Calculated properties

crystal & space group & theory & TaNO–NbNO mixing energy (C2/m endmembers as reference) [meV per atom] \\
\hline
TaNb$_{3}$N$_{4}$O$_{4}$ & Cm & DFT (r2SCAN) & 4.569 \\